amorphous SiO₂ with one OH group per six Si atoms (Si₃₆O₇₅H₆ model), one Xe atom, bottleneck of one cell, ring = 12 Si + 12 O, d(bottleneck center–nearest atom) = 2.36 Å in the unperturbed host, guest–host d_min = 2.89 Å for Xe···O by r2SCAN on r2SCAN+rVV10 geometries (remark: not checked against measurements; the glass is a bond-switching model) => activation energy for permeation, from the gas phase to the top of the easiest path through the glass 1.56 eV, Ea for diffusion (highest transition state on the easiest route through the glass vs. the most stable site) 1.64 eV
borophosphosilicate glass with three B and two P to 14 Si (modelled as Si28B6P4O75), one Cl2 molecule, at one cell's bottleneck, in a ring of 11 Si, 2 B, 1 P and 14 O atoms, centred 1.82 Å from the nearest atom of the undisturbed glass, closest contact Cl to O 2.68 Å by rev-vdW-DF2 on r2SCAN+rVV10 geometries (remark: not checked against measurements; the glass is a bond-switching model) => activation energy for permeation, from the gas phase to the top of the easiest path through the glass 1.09 eV, Ea for diffusion (highest transition state on the easiest route through the glass vs. the most stable site) 1.49 eV
amorphous hydrogenated carbon (a-C:H) containing 36 at.% hydrogen (C₉₆H₅₄ model), one H2 molecule, at the bottleneck of one simulation cell, centered 1.69 Å from the nearest atom of the unperturbed glass, shortest guest–host contact H···H 1.77 Å by r2SCAN+rVV10 (remark: this method missed its lab check on average over such films; the glass is a bond-switching model) => activation energy for permeation, from the gas phase to the top of the easiest path through the glass 0.61 eV, Ea for diffusion (highest transition state on the easiest route through the glass vs. the most stable site) 0.72 eV, zero-point energy (ZPE) correction to the energy barrier for permeation 0.14 eV
Nb₂O₅ in the amorphous state, one He atom, bottleneck of one cell, ring = 6 Nb + 6 O, d(bottleneck center–nearest atom) = 1.99 Å in the unperturbed host, guest–host d_min = 2.20 Å for He···O by PBE0-D3(BJ) on r2SCAN+rVV10 geometries (remark: not checked against measurements; a learned potential made the glass) => activation energy for permeation, from the gas phase to the top of the easiest path through the glass 0.57 eV, Ea for diffusion (highest transition state on the easiest route through the glass vs. the most stable site) 0.56 eV
amorphous SiC:H with a hydrogen content of 42 at.% (simulation cell Si₄₀C₄₄H₆₀), one H2 molecule, one supercell's bottleneck, ring window of 9 Si + 9 C atoms, centered 1.65 Å from the nearest atom of the guest-free host, minimum contact distance d(H–H) = 1.85 Å by PBE0-D3(BJ) on r2SCAN+rVV10 geometries (remark: not checked against measurements; the glass is a bond-switching model) => activation energy for permeation, from the gas phase to the top of the easiest path through the glass 0.66 eV, Ea for diffusion (highest transition state on the easiest route through the glass vs. the most stable site) 0.82 eV
amorphous Al2SiO5, one N2 molecule, at one cell's bottleneck, in a ring of 2 Al, 3 Si and 5 O atoms, centred 1.59 Å from the nearest atom of the undisturbed glass, closest contact N to Al 2.05 Å by r2SCAN+rVV10 (remark: not checked against measurements; a learned potential made the glass) => activation energy for permeation, from the gas phase to the top of the easiest path through the glass 3.38 eV, Ea for diffusion (highest transition state on the easiest route through the glass vs. the most stable site) 2.61 eV, zero-point energy (ZPE) correction to the energy barrier for permeation 0.08 eV
low-density amorphous SiO₂, one Xe atom, bottleneck of one cell, ring = 10 Si + 10 O, d(bottleneck center–nearest atom) = 2.88 Å in the unperturbed host, guest–host d_min = 3.08 Å for Xe···O by r2SCAN on r2SCAN+rVV10 geometries (remark: not checked against measurements; the glass is a bond-switching model; the top is approximate, as no saddle converged) => activation energy for permeation, from the gas phase to the top of the easiest path through the glass 0.53 eV, Ea for diffusion (highest transition state on the easiest route through the glass vs. the most stable site) 0.64 eV
amorphous HfO2, one Ne atom by PBE0-D3(BJ) on r2SCAN+rVV10 geometries (remark: not checked against measurements; a learned potential made the glass; in some cells the gas only turns or shifts at the saddle, or a lower path may be missing) => median permeation activation energy EP (5 cells, maximum along the most favorable pathway through the glass, measured from the free gas) 3.06 eV
amorphous SiCN:H dielectric whose H atomic fraction is 39% (represented by Si₃₆N₂₂C₂₈H₅₄), one Ne atom, bottleneck of one cell, d(center–nearest atom) = 2 Å in the unperturbed host, guest–host d_min = 2.13 Å for Ne···H by r2SCAN on r2SCAN+rVV10 geometries (remark: not checked against measurements; the glass is a bond-switching model) => activation energy for permeation, from the gas phase to the top of the easiest path through the glass 0.16 eV, Ea for diffusion (highest transition state on the easiest route through the glass vs. the most stable site) 0.20 eV
Si₄O₅N₂ in the amorphous state, one NO molecule, one cell's bottleneck, ring atoms: 6 Si + 1 N + 5 O, center to nearest atom of undisturbed glass: 1.97 Å, shortest contact: N–O 2.33 Å by r2SCAN on r2SCAN+rVV10 geometries (remark: not checked against measurements; a learned potential made the glass; the search can miss sites where the gas takes an electron or reacts) => activation energy for permeation, from the gas phase to the top of the easiest path through the glass 1.54 eV, Ea for diffusion (highest transition state on the easiest route through the glass vs. the most stable site) 1.66 eV
organosilicate glass (SiCOH) with CH3/Si = 2/3 (Si₂₇C₁₈O₄₅H₅₄ model), one H2O molecule, bottleneck of one cell, d(center–nearest atom) = 1.61 Å in the unperturbed host, guest–host d_min = 2.07 Å for H···O by rev-vdW-DF2 on r2SCAN+rVV10 geometries (remark: not checked against measurements; the glass is a bond-switching model; a lower path may be missing) => activation energy for permeation, from the gas phase to the top of the easiest path through the glass -0.06 eV, Ea for diffusion (highest transition state on the easiest route through the glass vs. the most stable site) 0.33 eV
HfAl₂O₅ in the amorphous state, one H2O molecule by r2SCAN on r2SCAN+rVV10 geometries (remark: not checked against measurements; a learned potential made the glass; for the intact gas, which may also react with the glass; may be too low, as a cell with no path isn't counted; in some cells the gas reacts beyond the saddle) => median permeation activation energy EP (2 cells, maximum along the most favorable pathway through the glass, measured from the free gas) 1.89 eV
hydrogen-free a-SiOC containing 9 at.% carbon (Si₄₂C₁₀O₆₄ cell), one NO molecule, bottleneck geometry for a single cell: centre to nearest atom of the empty glass 2.35 Å, ring composition 10 Si, 1 C and 9 O, shortest guest–glass separation N···O 2.46 Å by r2SCAN on r2SCAN+rVV10 geometries (remark: not checked against measurements; the glass is a bond-switching model; the search can miss sites where the gas takes an electron or reacts) => activation energy for permeation, from the gas phase to the top of the easiest path through the glass 0.51 eV, Ea for diffusion (highest transition state on the easiest route through the glass vs. the most stable site) 0.65 eV
amorphous Si₄₀O₄₀N₁₈C₁₀H₁₄ cell representing SiOCN with 11 at.% H, one N2 molecule, one cell's bottleneck, ring atoms: 7 Si + 2 N + 5 O, center to nearest atom of undisturbed glass: 1.76 Å, shortest contact: N–O 2.38 Å by r2SCAN on r2SCAN+rVV10 geometries (remark: not checked against measurements; the glass is a bond-switching model; for the intact gas, which may also react with the glass) => activation energy for permeation, from the gas phase to the top of the easiest path through the glass 2.38 eV, Ea for diffusion (highest transition state on the easiest route through the glass vs. the most stable site) 2.48 eV
hydrogenated amorphous silicon nitride (SiN:H) with 20% H (modelled as Si44N62H26), one NH3 molecule, at one cell's bottleneck, in a ring of 9 Si and 9 N atoms, centred 1.7 Å from the nearest atom of the undisturbed glass, closest contact N to H 1.66 Å by rev-vdW-DF2 on r2SCAN+rVV10 geometries (remark: not checked against measurements; the glass is a bond-switching model; for the intact gas, which may also react with the glass) => activation energy for permeation, from the gas phase to the top of the easiest path through the glass 1.15 eV, Ea for diffusion (highest transition state on the easiest route through the glass vs. the most stable site) 1.88 eV
Si₂₂C₂₂O₃₃H₆₆ model of organosilicate glass (SiCOH) with a methyl-to-silicon ratio of 1, one CO2 molecule by rev-vdW-DF2 on r2SCAN+rVV10 geometries (remark: not checked against measurements; the glass is a bond-switching model; in some cells a lower path may be missing, or one of the path's saddles is unconfirmed, so the barrier may be too low, or the gas only turns or shifts at the saddle) => median permeation activation energy EP (5 cells, maximum along the most favorable pathway through the glass, measured from the free gas) 0.14 eV, median diffusion barrier over 5 cells (highest point on the lowest-barrier path through the glass, relative to the lowest-energy site) 0.46 eV
glassy phosphosilicate network of composition Si₃₂P₄O₇₄ with 0.125 P atoms per Si, one Kr atom, bottleneck geometry for a single cell: centre to nearest atom of the empty glass 2.07 Å, ring composition 11 Si, 1 P and 12 O, shortest guest–glass separation Kr···O 2.65 Å by r2SCAN on r2SCAN+rVV10 geometries (remark: not checked against measurements; the glass is a bond-switching model) => activation energy for permeation, from the gas phase to the top of the easiest path through the glass 1.67 eV, Ea for diffusion (highest transition state on the easiest route through the glass vs. the most stable site) 1.74 eV
fluorosilicate glass (SiOF) with 7% F (modelled as Si36F8O68), one H2 molecule, at one cell's bottleneck, in a ring of 11 Si and 11 O atoms, centred 2.19 Å from the nearest atom of the undisturbed glass, closest contact H to O 2.29 Å by r2SCAN on r2SCAN+rVV10 geometries (remark: not checked against measurements; the glass is a bond-switching model) => activation energy for permeation, from the gas phase to the top of the easiest path through the glass 0.28 eV, Ea for diffusion (highest transition state on the easiest route through the glass vs. the most stable site) 0.32 eV
organosilicate glass (SiCOH) with CH2 as a quarter of its bridges (modelled as Si32C16O48H32), one N2 molecule, at one cell's bottleneck, in a ring of 9 Si, 3 C and 6 O atoms, centred 0.67 Å from the nearest atom of the undisturbed glass, closest contact N to H 2.25 Å by PBE0-D3(BJ) on r2SCAN+rVV10 geometries (remark: not checked against measurements; the glass is a bond-switching model) => activation energy for permeation, from the gas phase to the top of the easiest path through the glass 1.13 eV, Ea for diffusion (highest transition state on the easiest route through the glass vs. the most stable site) 1.41 eV
amorphous HfSiO4, one Kr atom, at one cell's bottleneck, in a ring of 1 Hf, 5 Si and 6 O atoms, centred 1.86 Å from the nearest atom of the undisturbed glass, closest contact Kr to O 2.58 Å by r2SCAN on r2SCAN+rVV10 geometries (remark: not checked against measurements; a learned potential made the glass) => activation energy for permeation, from the gas phase to the top of the easiest path through the glass 3.30 eV, Ea for diffusion (highest transition state on the easiest route through the glass vs. the most stable site) 2.84 eV
hydrogenated amorphous silicon carbonitride (SiCN:H) with 21% H (modelled as Si46N32C26H28), one NO molecule, at one cell's bottleneck, centred 1.83 Å from the nearest atom of the undisturbed glass, closest contact O to H 1.93 Å by rev-vdW-DF2 on r2SCAN+rVV10 geometries (remark: not checked against measurements; the glass is a bond-switching model; the search can miss sites where the gas takes an electron or reacts; for the intact gas, which may also react with the glass; the gas reacts beyond the saddle) => activation energy for permeation, from the gas phase to the top of the easiest path through the glass 0.93 eV, Ea for diffusion (highest transition state on the easiest route through the glass vs. the most stable site) 1.30 eV
Si₃₀C₁₀O₅₅H₃₀ model of organosilicate glass (SiCOH) with a methyl-to-silicon ratio of 1:3, one H2 molecule, at the bottleneck of one simulation cell, centered 2.11 Å from the nearest atom of the unperturbed glass, shortest guest–host contact H···H 2.25 Å by PBE0-D3(BJ) on r2SCAN+rVV10 geometries (remark: not checked against measurements; the glass is a bond-switching model; the top is approximate, as no saddle converged) => activation energy for permeation, from the gas phase to the top of the easiest path through the glass 0.15 eV, Ea for diffusion (highest transition state on the easiest route through the glass vs. the most stable site) 0.29 eV
Si₂N₂O in the amorphous state, one He atom, bottleneck geometry for a single cell: centre to nearest atom of the empty glass 1.58 Å, ring composition 5 Si, 3 N and 2 O, shortest guest–glass separation He···O 1.99 Å by r2SCAN on r2SCAN+rVV10 geometries (remark: not checked against measurements; a learned potential made the glass) => activation energy for permeation, from the gas phase to the top of the easiest path through the glass 1.61 eV, Ea for diffusion (highest transition state on the easiest route through the glass vs. the most stable site) 1.55 eV
Al₂O₃ in the amorphous state, one Ne atom, bottleneck of one cell, ring = 5 Al + 5 O, d(bottleneck center–nearest atom) = 1.81 Å in the unperturbed host, guest–host d_min = 2.13 Å for Ne···O by r2SCAN on r2SCAN+rVV10 geometries (remark: not checked against measurements; a learned potential made the glass; bonds of the glass change) => activation energy for permeation, from the gas phase to the top of the easiest path through the glass 2.81 eV, Ea for diffusion (highest transition state on the easiest route through the glass vs. the most stable site) 2.29 eV